Compound  Space group  Case  Functional  Result
Ge2NiPd  No. 31  -0.8% biaxial strain parallel to (010)  LAK  density of states within about 0.2 eV of the Fermi level 0.283 states/eV per atom; energy relative to the unstrained cell 1.043 meV/atom; mean in-plane stress, positive in tension -1.187 GPa
HfN3NbZr  No. 156  +0.8% biaxial strain parallel to (0001)  DFT-r2SCAN  density of states within about 0.2 eV of the Fermi level 0.342 states/eV per atom; energy relative to the unstrained cell 1.977 meV/atom; mean in-plane stress, positive in tension 3.577 GPa
D022 Ga3Nb  -  -  DFT-PBEsol  density of states within about 0.2 eV of the Fermi level 0.160 states/eV per atom; mean Fermi velocity 3.507 10⁵ m/s; Drude plasma energy (mean over directions) 2.306 eV; Drude plasma energy (in the basal plane) 2.222 eV; Drude plasma energy (along c) 2.466 eV; resistivity times mean free path, ρλ (mean over directions) 44.63 10⁻¹⁶ Ω m²
La2FeAlO6  P4/mmm  -  vdW-DF-cx  density of states within about 0.2 eV of the Fermi level 0.321 states/eV per atom; largest spin moment on one atom 1.106 μB